r2SCAN+rVV10 gives Ba3Pb2Cl10 [R-3m] (remark: without LO-TO splitting) a top zone-centre optical mode of 201 cm⁻¹.
r2SCAN meta-GGA predicts that PdLaKO₃ [C2/m, monoclinic] has an ε(0) of 13.7.
r2SCAN meta-GGA gives Li₂KBO₃ [Pnma, orthorhombic] a vibrational contribution to the free energy at 50 K of 87 meV/atom, a vibrational contribution to the free energy at 100 K of 85 meV/atom, a vibrational contribution to the free energy at 200 K of 75 meV/atom, a vibrational contribution to the free energy at 298 K of 60 meV/atom, a vibrational contribution to the free energy at 600 K of -21 meV/atom and a vibrational contribution to the free energy at 1000 K of -180 meV/atom.
r2SCAN meta-GGA predicts that Pd₃CaBa₂O₆ [Fmmm, orthorhombic] has a distance to the convex hull of 0.0 meV/atom, a cohesive energy per atom of 4.85 eV per atom and a density of 6.42 g/cm3.
HSE06 with spin–orbit coupling predicts that free holes in BeZn₄S₅ [I4̄m2, tetragonal] has a Seebeck coefficient S at T = 900 K and doping concentration 1e+18 cm⁻³ of 702 μV/K, a Seebeck coefficient S at T = 900 K and doping concentration 1e+19 cm⁻³ of 504 μV/K, a Seebeck coefficient S at T = 900 K and doping concentration 1e+20 cm⁻³ of 310 μV/K and a Seebeck coefficient S at T = 900 K and doping concentration 1e+21 cm⁻³ of 145 μV/K.
r2SCAN meta-GGA predicts that AlPtSc [Pnma, orthorhombic] has a vibrational contribution to the free energy at 50 K of 35 meV/atom, a vibrational contribution to the free energy at 100 K of 31 meV/atom, a vibrational contribution to the free energy at 200 K of 14 meV/atom, a vibrational contribution to the free energy at 298 K of -14 meV/atom, a vibrational contribution to the free energy at 600 K of -142 meV/atom and a vibrational contribution to the free energy at 1000 K of -370 meV/atom.
r2SCAN meta-GGA gives Sr2Si5N8 [Pmn21] a square root of the a-axis mean-square displacement of N at 298 K of 0.081 angstrom, a b-axis RMS displacement of N at 298 K of 0.074 angstrom and a square root of the c-axis mean-square displacement (MSD) of N at 298 K of 0.081 angstrom.
r2SCAN+rVV10 gives Cu(AsF6)2 [P-1] a dω/dP of the highest-frequency phonon of 3.1 cm-1/GPa, a mode Grüneisen parameter of the highest-frequency phonon of 0.11, a minimum of −∂ln ωi/∂ln V over modes with ωi ≥ 50 cm-1 of 0.08 and a bulk modulus of 27 GPa.